{"formula": "4H-SiC", "case": "Ca_{Si} defect, quasicubic silicon position in the 4H lattice, net charge +1, spin magnetic moment 3 μ_B", "xc": "r2SCAN meta-GGA", "Ca-C bond length (3 nearest C atoms) [Å]": 2.24, "k_stretch(Ca–C) for the 3 nearest C atoms [eV/Å²]": 7.5, "Ca–C distance (4th nearest C atom) [Å]": 2.31, "bond-stretching force constant k between Ca and its 4th closest C atom [eV/Å²]": 5.8}